{"formula": "a-InGaZnO (In:Ga:Zn = 1:3:6)", "case": "Ga atom (bonded to 4 O at 1.84 to 1.89 Å), undefected host, quenched structure no. 4", "xc": "LAK on r2SCAN geometries", "remark": "such values missed their lab check; a learned potential made the glass", "quadrupole coupling C_Q of ⁷¹Ga [MHz]": -7.8}
{"formula": "amorphous phase of InGaZnO4 (270 K/ps quench)", "case": "Ga atom (bonded to 5 O; 2.71 Å from the defect) at interstitial H (charge +1; as a hydroxyl; nearest metals Ga at 2.5 Å, Zn at 2.5 Å, Ga at 2.7 Å, Ga at 3.4 Å and In at 3.4 Å)", "xc": "HSE06 on r2SCAN geometries", "remark": "such values missed their lab check; a learned potential made the glass", "quadrupole coupling C_Q of ⁷¹Ga [MHz]": -10.2}
{"formula": "a-InGaZnO (In:Ga:Zn = 1:3:2)", "case": "Ga atom (bonded to 4 O at 1.83 to 1.89 Å), undefected host, quenched structure no. 2", "xc": "r²SCAN", "remark": "such values missed their lab check; a learned potential made the glass", "quadrupole coupling C_Q of ⁷¹Ga [MHz]": 15.5, "field-gradient asymmetry η": 0.88}
{"formula": "amorphous In-Ga oxide (In:Ga = 1:5)", "case": "Ga atom (bonded to 6 O; 2.82 Å from the defect) at interstitial H (charge +1; as a hydroxyl; nearest metals Ga at 2.3 Å, Ga at 2.4 Å, Ga at 2.5 Å, Ga at 2.8 Å and Ga at 3.4 Å)", "xc": "LAK on r2SCAN geometries", "remark": "such values missed their lab check; a learned potential made the glass; includes a lasting rearrangement of the glass", "quadrupole coupling C_Q of ⁷¹Ga [MHz]": 15.0}